Simulation summary

Formula  System  Functional  Remark  Transition level below conduction band (+1/-1) [eV]
alpha-quartz GeO2  boron interstitial defect  DD-RSH-CAM  a lower state may be missing; not converged with the cell's size; the host's gap may be too wide; this method missed its lab check  1.43